DFT results

| Formula | Symmetry | System | Functional | Result |
|---|---|---|---|---|
| zinc-blende InP (110) | F-43m | outermost layer InP, subsurface InP | r2SCAN+rVV10 | Δz of surface In (positive away from the slab center) -0.44 Å; Δz of surface P (positive away from the slab center) 0.23 Å |
| tetragonal Mg4Ni (310) | I4/m | outermost layer Mg, subsurface Mg | r²SCAN | Δz of surface Mg (positive away from the slab center) -0.14 Å |
| tetragonal MgTa2O6 (100) | P42/mnm | outermost layer 3 O, subsurface MgTa2 | r²SCAN | Δz of surface O (positive away from the slab center) 0.07 Å |
| cubic SrBe13 (100) | Fm-3c | outermost layer a half layer of Sr, subsurface 2 Be | r²SCAN | Δz of surface Sr (positive away from the slab center) 0.20 Å |
| delafossite AgFeO2 | R-3m | (11-20) surface, ending in AgFeO2 over AgFeO2 | r2SCAN+U | Δz of surface O (positive away from the slab center) -0.01 Å; Δz of surface Fe (positive away from the slab center) -0.21 Å; Δz of surface Ag (positive away from the slab center) -0.07 Å |
| AgInTiS3 | Cmcm | (001) surface, ending in half a plane of AgInS over S | r²SCAN | Δz of surface Ag (positive away from the slab center) -0.51 Å; Δz of surface In (positive away from the slab center) -0.17 Å; Δz of surface S (positive away from the slab center) 0.24 Å |
| SrMgO2 | Pnma | (001) surface, ending in O over SrMg | r²SCAN | Δz of surface O (positive away from the slab center) -0.27 Å |
| Ru2PdGa3 | Cmmm | (010) surface, ending in Ga over Ru | r²SCAN | Δz of surface Ga (positive away from the slab center) 0.08 Å |
| triclinic C24H28Nd2O26 (001) | P-1 | outermost layer O, subsurface H and HO | r2SCAN+rVV10 | Δz of surface O (positive away from the slab center) -0.24 Å |
| eta-MgZn2 (10-11) | - | outermost layer a half layer of Zn, subsurface 2 Zn | r²SCAN | Δz of surface Zn (positive away from the slab center) -0.17 Å |
| U2Ir2Sn | P4/mbm | (201) surface, ending in Ir over U | r²SCAN | Δz of surface Ir (positive away from the slab center) -0.39 Å |
| tetragonal SmMg2H7 (100) | P41212 | outermost layer H (out of MgH2), subsurface MgH (out of MgH2), 2 H, H, H, Sm2Mg2H2, H, H, 2 H, MgH2, MgH2 and 2 H | r²SCAN | Δz of surface H (positive away from the slab center) -0.05 Å |
| hexagonal LaSi10 (0001) | P63/mmc | outermost layer LaSi10, subsurface LaSi10 | r²SCAN | Δz of surface La (positive away from the slab center) -0.25 Å |
| rhombohedral NiF3 (01-12) | R-3 | outermost layer F, subsurface 2 F | r2SCAN+U | Δz of surface F (positive away from the slab center) 0.02 Å |
| orthorhombic Fe5Co (010) | Cmmm | outermost layer 2 Fe, subsurface FeCo | r²SCAN | Δz of surface Fe (positive away from the slab center) -0.02 Å |
| triclinic C9H11Cd2NO13 (010) | P-1 | outermost layer a half layer of H2O2, subsurface H | r2SCAN+rVV10 | Δz of surface O (positive away from the slab center) -0.10 Å; Δz of surface H (positive away from the slab center) 0.05 Å |
| monoclinic Ba2Bi2O2Se3 (010) | C2/m | outermost layer Se (out of Ba2Bi2O2Se3), subsurface Ba2Bi2O2Se2 (out of Ba2Bi2O2Se3) and Ba2Bi2O2Se3 | r2SCAN+rVV10 | Δz of surface Se (positive away from the slab center) -0.26 Å |
| tetragonal Y3RuPd2 (100) | P4/mmm | outermost layer a half layer of RuPd2, subsurface 3 Y | r²SCAN | Δz of surface Ru (positive away from the slab center) -0.54 Å; Δz of surface Pd (positive away from the slab center) -0.24 Å |
| orthorhombic HfBe (001) | Cmcm | outermost layer HfBe, subsurface HfBe | r²SCAN | Δz of surface Hf (positive away from the slab center) -0.09 Å; Δz of surface Be (positive away from the slab center) -0.03 Å |
| MgCrO4 | C2/m | (010) surface, ending in 2 O (out of 6 O) over Mg, Cr, 4 O (out of 6 O) and Mg2Cr2O4 | r²SCAN | Δz of surface O (positive away from the slab center) 0.07 Å |
| LaPd6Bi | P4/mmm | (001) surface, ending in half a plane of PdBi over 2 Pd | r²SCAN | Δz of surface Bi (positive away from the slab center) -0.33 Å; Δz of surface Pd (positive away from the slab center) -0.35 Å |
| rhombohedral AgBS2 (11-20) | R3c | outermost layer Ag, subsurface AgS | r²SCAN | Δz of surface Ag (positive away from the slab center) -0.75 Å |
| C15 EuAl2 (100) | - | outermost layer a half layer of Al, subsurface Eu | r²SCAN | Δz of surface Al (positive away from the slab center) -0.26 Å |
| triclinic C2H7GdO8S (01-1) | P-1 | outermost layer H (out of HO), subsurface H (out of GdC2H2O2), O, O, H, H, H, GdC2HO2 (out of GdC2H2O2), O (out of HO) and O | r2SCAN+rVV10 | Δz of surface H (positive away from the slab center) -0.38 Å |
| Sc3Se2S2 | C2/m | (001) surface, ending in Se over Sc | r²SCAN | Δz of surface Se (positive away from the slab center) 0.01 Å |
| orthorhombic TlCdBr3 (101) | Pnma | outermost layer Tl, subsurface Br, Tl, Br, Br and Cd | r2SCAN+rVV10 | Δz of surface Tl (positive away from the slab center) -0.49 Å |
| tetragonal Sr2IrO4 (101) | I41/acd | outermost layer O, subsurface SrO and Ir | r²SCAN | Δz of surface O (positive away from the slab center) 0.12 Å |
| LaZnB5O10 | P21/c | (10-1) surface, ending in O over O, B (out of BO2), 2 O (out of BO2), O, B, BO, Zn, B and LaO3 | r²SCAN | Δz of surface O (positive away from the slab center) -1.01 Å |
| Co3Cr4(PO4)6 | P-1 | (010) surface, ending in CrO3 over P | r2SCAN+U | Δz of surface Cr (positive away from the slab center) -0.16 Å |
| trigonal Ta2CSe2 (0001) | P-3m1 | outermost layer Se, subsurface Ta | r2SCAN+rVV10 | Δz of surface Se (positive away from the slab center) 0.00 Å |
| ScMgCo4 | F-43m | (110) surface, ending in half a plane of Co over ScMgCo2 | r²SCAN | Δz of surface Co (positive away from the slab center) -0.18 Å |
| hexagonal ZrV6P4 (11-20) | P-6m2 | outermost layer P, subsurface 2 V | r²SCAN | Δz of surface P (positive away from the slab center) 0.14 Å |